Calculated properties

LAK on r2SCAN geometries predicts that GaSb (space group F-43m) doped with 2.7×10²⁰ cm⁻³ Mg occupying 1.56% of the Ga sublattice (periodic impurity array (q = 0), undoped r2SCAN+rVV10 latt. params., w/o SOC) (remark: not checked against measurements) has a Fermi level below the valence band edge (undoped host with as many holes in jellium) of 0.164 eV. r²SCAN predicts that ZnTe (space group F-43m) doped with 2.8×10²⁰ cm⁻³ N occupying 1.56% of the Te sublattice (periodic impurity array (q = 0), undoped r2SCAN+rVV10 latt. params., w/o SOC) (remark: not checked against measurements) has a Fermi level below the valence band edge of 0.094 eV and a Fermi level below the conduction band edge of 1.633 eV. r²SCAN gives P-4m2 GaAlAs2 doped with 1.4×10²¹ cm⁻³ Mg (12.5% of the Ga sites) (ordered alloy, neutral dopants in a periodic supercell, undoped r2SCAN lattice parameters, without SOC) (remark: not checked against measurements) a Fermi level below the valence band edge (undoped host with as many holes in jellium) of 0.285 eV. r²SCAN predicts that AlP (space group F-43m) doped with 7.6×10²⁰ cm⁻³ Cd occupying 3.12% of the Al sublattice (periodic neutral impurities, r2SCAN lattice of the undoped host, spin-orbit coupling neglected) (remark: not checked against measurements) has a Fermi level below the valence band edge of 0.103 eV and a Fermi level below the conduction band edge of 1.933 eV. LAK on r2SCAN geometries gives InSb (space group F-43m) doped with 2.3×10²⁰ cm⁻³ Si occupying 1.56% of the Sb sublattice (periodic impurity array (q = 0), undoped r2SCAN+rVV10 latt. params., w/o SOC) (remark: not checked against measurements) a Fermi level below the valence band edge (undoped host with as many holes in rigid bands) of 0.126 eV and a density of states at the Fermi level (undoped host with as many holes in rigid bands) of 2.8e+21 per eV per cm³. LAK on r2SCAN geometries predicts that InAlP2 (space group P-4m2) in which Zn replaces 6.25% of the Al atoms (6.8×10²⁰ cm⁻³) (ordered alloy, neutral dopants in a periodic supercell, undoped r2SCAN lattice parameters, without SOC) (remark: not checked against measurements) has a Fermi level below the valence band edge (undoped host with as many holes in rigid bands) of 0.201 eV and a density of states at the Fermi level (undoped host with as many holes in rigid bands) of 7e+21 per eV per cm³. r2SCAN on r2SCAN+rVV10 geometries predicts that Ta-doped 2H-MoS2 (P63/mmc) with 3.12% of Mo sites substituted (5.8×10²⁰ cm⁻³) (bulk layered host at its undoped r2SCAN+rVV10 lattice constants, regularly spaced neutral dopants, without spin-orbit effects) (remark: not checked against measurements) has a Fermi level below the valence band edge (undoped host with as many holes in rigid bands) of 0.321 eV and a density of states at the Fermi level (undoped host with as many holes in rigid bands) of 2.9e+21 per eV per cm³.